DFT results

Pd2Se (space group No. 62)
functional: r2SCAN meta-GGA
upper band edge of the filled d manifold: -1.15 eV